Calculations on the gas-phase protolysis Mo((CH3)3CN)2Cl2 + HI → Mo((CH3)3CN)2ClI + HCl with ωB97X-D3(BJ) yield a Mo-I distance (new bond in the first product) of 2.61 Å, a Mo-I Mayer bond order (new bond in the first product) of 1.04, a Hirshfeld charge on the Mo in the first product of 0.64 e, a H-Cl distance (new bond in the second product) of 1.28 Å and a H-Cl Mayer bond order (new bond in the second product) of 0.99.